We ran r2SCAN+rVV10 with HSE06 band edges on Te on Cd's site in Cd3BeTe4 (I-42m) (site 2a at 0 0 0) and found that its trap level Et − Ev (−2/−1) is 1.38 eV and its trap depth Ec − Et (−2/−1) is 0.69 eV.

When tetragonal Sr₂Au₃InGe₄ (001) (P4̄m2, No. 115) (terminated by half a plane of Ge over Sr and, on the other side, terminated by half a plane of Ge over AuIn) is calculated with r2SCAN, the average surface energy is 1.05 J m-2 and the isotropic part of the mean tensile surface stress is 0.1 N/m.

When a N-for-O substitution (N_O) in orthorhombic Na₂UO₂(P₂O₇) (Pna2₁, No. 33) (on the 4a site, fractional coordinates 0.04, 0.53, 0.78) is calculated with r2SCAN with HSE06 band edges, the 300 K emission peak width (FWHM) for capture of a CBM electron by the 0 charge state is 0.77 eV.

We ran r2SCAN+rVV10 on a neutral missing Cd atom (V_Cd) in orthorhombic MgCdTe₂ (Pmc2₁, No. 26) (Cd-rich conditions) and found that its defect formation energy is 3.26 eV.

We ran r2SCAN on cubic Ca₂NF (100) (Fd3̄m, No. 227) (terminated by Ca over NF) and found that its outward displacement of the outermost Ca atoms relative to the slab centre is -0.07 Å.

We ran r2SCAN on selenium dissolved at low concentration in orthorhombic YMoC₂ (Pnma, No. 62) (remark: it replaces C; with a chemical potential of 0.0 eV for the replaced atom) and found that its solution energy referenced to the solute's elemental chemical potential is 0.12 eV.

We ran r2SCAN on orthorhombic Rb₂Zn₃S₄ (011) (Ibam, No. 72) (terminated by ZnS over Rb, from the bulk band edges) and found that its EA is 2.26 eV.

We ran r2SCAN on skutterudite LaRu₄P₁₂ (211) (terminated by P over P, P and Ru₂P₂) and found that its electron work function is 4.81 eV.